Rh(111) (clean surface), Cl atom (bonded to 3 Rh of the surface) of the adsorbed product of the step MoCl5 → MoCl4* + Cl*, coverage 1.01 per nm²; RPBE ΔSCF on r2SCAN+rVV10 geometries (remark: not checked against measurements; the product may have lower forms); core-level Cl 2p3/2 binding-energy shift (relative to Cl bonded to H in gaseous HCl, after adding the adsorbate-free surface's work function): -3.84 eV
amorphous InGaZnO₄ generated with a cooling rate of 3 K/ps, O atom (neighbours Ga at 1.83 Å (which has 5 O), Zn at 2.03 Å (4 O), In at 2.14 Å (6 O), In at 2.25 Å (5 O); 3.19 Å from the defect) at an O vacancy (charge 0; the missing O was bonded to 2 In and 1 Ga; nearest metals Ga at 1.6 Å, In at 1.8 Å, In at 2.4 Å, Ga at 3.3 Å and Zn at 3.4 Å); LAK with a full core hole on r2SCAN geometries (remark: such values missed their lab check; a learned potential made the glass); shift of the onset of the O K-edge absorption (relative to the same atom without the defect): -0.36 eV; shift of the centroid of the O K-edge absorption (relative to the same atom without the defect): 0.16 eV
reaction Cu(P(CH3)3)(acac)(g) + 3/2 [Al(N(CH3)2)3]2(g) + 7/2 H2(g) → CuAl2(s) + Al(N(CH3)2)2(acac)(g) + P(CH3)3(g) + 7 HN(CH3)2(g), acac: acetylacetonate; ωB97M(2) with measured sublimation enthalpies and rev-vdW-DF2's formation energy of the solid (remark: the same calculation in ωB97M-V missed its lab check); reaction enthalpy at 298 K: 3.03 eV
H-covered InP(110) at a coverage of 1.4 H atoms/nm², starting from the clean surface, 1.47 nm² cell; r2SCAN+rVV10; mean Bader charge (added H bonded to 1 P): -0.50 e; mean H-P bond length (added H bonded to 1 P): 1.423 Å
bare Ru(0001) slab, reaction Ru(chd)(CO)3 → C9H7O3Ru* + H* (by C-H scission; Ru(chd)(CO)3 = tricarbonyl(1,3-cyclohexadiene)ruthenium) at a full inhibitor layer of pyridine (bound by pyridine → pyridine*; 2.5 per nm²), 1.57 nm² cell, gas at 10 Pa; transition-state theory on optB88-vdW//r2SCAN+rVV10 (remark: not checked against measurements; no path to this product was searched; the inhibitors move aside, over an unknown barrier; with estimated vibrations); log10 of the net rate per site in s⁻¹, ignoring competing reactions (150 °C): -14.7; log10 of the net rate per site in s⁻¹, ignoring competing reactions (250 °C): -12.7; log10 of the net rate per site in s⁻¹, ignoring competing reactions (350 °C): -11.3
elementary step MoO₂(C₂H₅)Br* + H* → MoO₂Br* + C₂H₆* on Mo(110); rev-vdW-DF2 (remark: the saddle is only one stage's, and another may be higher; DFT didn't follow the whole path); Mo-C distance in the transition state (breaking bond): 2.62 Å; C-H distance in the transition state (forming bond): 1.39 Å; magnitude of the transition state's imaginary frequency (rigid slab): 881 cm-1; net Bader charge on the adsorbate in the transition state: -2.25 e; zero-point correction to the forward barrier: -0.01 eV
amorphous oxide with a metal composition of In:Ga:Zn = 5:1:3, O atom (neighbours Ga at 1.81 Å (which has 4 O), Zn at 1.92 Å (4 O), In at 2.11 Å (5 O); 2.8 Å from the defect) at an O vacancy (charge 0; the missing O was bonded to 2 In, 1 Ga and 1 Zn; nearest metals Ga at 1.8 Å, In at 2.1 Å, In at 2.1 Å, Zn at 2.5 Å and Ga at 3.5 Å); LAK with a full core hole on r2SCAN geometries (remark: such values missed their lab check; a learned potential made the glass); shift of the onset of the O K-edge absorption (relative to the same atom without the defect): -0.63 eV; shift of the centroid of the O K-edge absorption (relative to the same atom without the defect): 0.07 eV
amorphous oxide with a metal composition of In:Ga:Zn = 4:1:1, O atom (neighbours Ga at 1.96 Å (which has 5 O), In at 2.19 Å (6 O), In at 2.19 Å (5 O), In at 2.32 Å (7 O); 3.99 Å from the defect) at an O vacancy holding one H (charge -1; as H on metal; the missing O was bonded to 3 In and 1 Zn; nearest metals Ga at 1.7 Å, In at 1.7 Å, In at 2.5 Å, In at 2.9 Å and Zn at 3.2 Å); LAK ΔSCF on r2SCAN geometries (remark: not checked against measurements; a learned potential made the glass; metals trap two of the electrons, and in HSE06 such forms are almost never as stable as charge +1; without the cell's charged background, about 0.2 eV higher per unit of positive charge); core-level O 1s binding-energy shift (relative to its element's mean in the defect-free film): -0.46 eV
H-terminated Si(110) surface, one H atop each top Si atom, after Cl substitution of 7.2 H nm⁻², 1.25 nm² cell; r2SCAN+rVV10; mean Bader charge before the modification (surface Si bonded to 1 Cl of the added atoms): 0.67 e; mean Bader charge after the modification (surface Si bonded to 1 Cl of the added atoms): 0.67 e; mean length of the intact back bonds to Si before the modification (surface Si bonded to 1 Cl of the added atoms): 2.346 Å; mean length of the intact back bonds to Si after the modification (surface Si bonded to 1 Cl of the added atoms): 2.335 Å
wurtzite CdSe (P63mc), interstitial Mo; r2SCAN+rVV10 with HSE06 band edges (remark: a lower state may be missing; an unsure finite-size correction); zero phonon line (hole capture at charge +2): 0.84 eV; relaxation energy (hole capture at charge +2): 0.72 eV; mean phonon energy (hole capture at charge +2): 14 meV; lower bound on the Huang Rhys factor (hole capture at charge +2): 52.6; classical barrier to nonradiative capture (hole capture at charge +2): 0.01 eV
clean Si(001)-(2×1) apart from the reaction site, reaction H* + H* → H2(g) (recombinative desorption) at facing atoms of two dimer rows (Si-H and Ge-H), 2.36 nm² cell; r2SCAN+rVV10 (remark: not checked against measurements; a bare dimer is flat rather than buckled in some state; a state with two lone dangling bonds may have a lower, spin-polarized form; includes a rearrangement after desorption; its electronic state is in doubt); desorption energy of the gaseous product: -0.37 eV
orthorhombic RuSb (Pnma); HSE06 (remark: not checked against measurements; this method has a lower state, which isn't used); ballistic conductance per area (across the (111) plane): 0.616 ×10¹⁵ S/m²; ballistic conductance per area (mean over all planes): 0.564 ×10¹⁵ S/m²